N site occupied by O in a stack of amorphous Ta2O5 between two TiN(001) contacts, 6-fold Ti-coordinated site in the electrode, 4.2 Å from interface 1, 8.6×10¹³ cm⁻² / LAK (remark: one site in one model) / Bader charge of the O atom -1.48 e
O on N's site in a stack of amorphous SiO2 between TiN(001) electrodes with 1.7 more O per nm², in the electrode's outer plane at interface 1, at a site bonded to 5 Ti, 8.6×10¹³ per cm² / PBEsol (remark: one site in one model) / Bader charge of the O atom -1.34 e
O_N in the TaN(001)/m-HfO2(001)/TaN(001) stack, topmost electrode plane facing the oxide at interface 1, 5 Ta ligands, Ns = 7.5×10¹³ cm⁻² / PBEsol (remark: one site in one model) / Bader charge of the O atom -1.31 e
ordered In0.125Al0.875N in Cm, monoclinic, interstitial O (O_i), alloy with an ordered atomic arrangement / r²SCAN / Bader charge of the O atom (defect charge +1) -1.06 e / Bader charge of the O atom (defect charge 0) -1.19 e / Bader charge of the O atom (defect charge -2) -1.75 e
O_i in an Mo(110)/a-Al2O3/Mo(110) stack, depth in electrode 3.3 Å (from interface 1), sheet density 8.9×10¹³ cm⁻² / PBEsol (remark: one site in one model) / Bader charge of the O atom -1.24 e
H-terminated GaN(0001), neutral O atom on N's site, H coverage of 3/4 monolayer, surface supercell of 1.05 nm² / r2SCAN+rVV10 (remark: the polar slab has an unscreened field; the reference has a trapped carrier, so it depends on that one's depth) / Bader charge of the O atom (in the second atomic layer) -1.34 e / Bader charge of the O atom (in the fourth atomic layer) -1.35 e / Bader charge of the O atom (in the sixth atomic layer) -1.35 e
tungstenite (tungsten disulphide) in P6_3/mmc, hexagonal, S-site O (O_S) / r2SCAN+rVV10 / Bader charge of the O atom (defect charge 0) -1.12 e
interstitial O in a stack of amorphous HfO2 between Ti3AlC(001) electrodes, 4.0 Å inside the electrode from interface 1, 7.2×10¹³ per cm² / PBEsol (remark: one site in one model) / Bader charge of the O atom -1.60 e
O on N's site in a stack of amorphous Al2O3 between TiN(001) electrodes with 5.2 more O per nm², 4.3 Å inside the electrode from interface 1, at a site bonded to 6 Ti, 8.6×10¹³ per cm² / PBEsol (remark: one site in one model) / Bader charge of the O atom -1.41 e
O_N in the TiN(001)–m-HfO2(010)–TiN(001) capacitor stack, topmost electrode plane facing the oxide at interface 1, 5 Ti ligands, Ns = 9.4×10¹³ cm⁻² / HSE06 (remark: one site in one model) / Bader charge of the O atom -1.43 e
interstitial O in a stack of orthorhombic Hf0.5Zr0.5O2 between TiN(111) electrodes with 5.6 more O per nm², depth in electrode 2.6 Å (from interface 1), sheet density 6.3×10¹³ cm⁻² / PBEsol (remark: one site in one model) / Bader charge of the O atom -1.14 e
interstitial O in a stack of amorphous HfO2 and amorphous SiO2 between TiN(001) electrodes with 1.7 more O per nm², 3.2 Å inside the electrode from interface 1 (with the amorphous HfO2), 8.6×10¹³ per cm² / HSE06 (remark: one site in one model) / Bader charge of the O atom -1.21 e
substitutional O_N in the a-SiO2-based stack between TaN(001) electrodes, O excess 4.0 nm⁻², topmost electrode plane facing the oxide at interface 1, 5 Ta ligands, Ns = 8.0×10¹³ cm⁻² / HSE06 (remark: one site in one model) / Bader charge of the O atom -1.42 e